Crystal & Case & Theory & Shortest bond from adsorbate Co to surface Al [Å] & Shortest bond from adsorbate Co to surface Co [Å] & Shortest bond from adsorbate Cl to surface Co [Å] & Co-Cl bond length within the adsorbate [Å] \\
\hline
CoCl adsorbed on Al/Co-terminated CoAl(110) precovered with 6.6 CH3 per nm² & 0.91 nm² cell & rev-vdW-DF2 & 2.27 & 2.50 & 2.30 & 2.15 \\